According to r2SCAN, H at the Σ9 (221)[1-10] symmetric tilt grain boundary in bcc W (most stable interstitial site, one solute atom per 0.90 nm²) (remark: this method missed its lab check) has a solute trapping energy relative to an interstitial site in bulk W, negative if trapped of -0.96 eV.
At the PBEsol level, C at the coincidence-site interface joining W(001) to TiN(001) (areal solute density 1/0.80 nm⁻², commensurate 8:9 surface cells, θ = 45°, ε(TiN) = -0.2%, -0.2%) (remark: not checked against measurements; an idealized interface, with no sites tried inside the TiN) shows a segregation energy at the most stable site, relative to an interstitial site in bulk W (negative = favorable segregation) of -2.55 eV.